Computed values

With optB88-vdW//r2SCAN+rVV10, we obtain for the reaction Ru(PhEt)(Et-chd) → Ru(PhEt)* + Et-chd (Ru(PhEt)(Et-chd) = (1-ethyl-1,4-cyclohexadiene)(ethylbenzene)ruthenium) on amorphous TiO2 with 4.1 OH per nm² (1.46 nm² cell) (remark: r2SCAN+rVV10 missed its lab check on barriers; a higher saddle may lie on the way; a lower path may exist; crowded by its periodic images; its electronic state is in doubt; may be too low, as electrons probably enter the slab's coarsely sampled conduction band; one patch of a glass that a learned potential made) an activation barrier (from the adsorbed state) of 1.16 eV.